DFT results

formula  symmetry  system  functional  average DOS within approximately ±0.4 eV of the Fermi level [states/eV per atom]
Ni2SnSb  #38  -  r²SCAN  0.470
ZrTiSiGe  Pmm2  2 + 2 superlattice  WC  0.582
Sc3BiSe2  #71  -  r²SCAN  0.573
Ti2CrWMn2  P4mm  1 + 1 superlattice  r²SCAN  0.550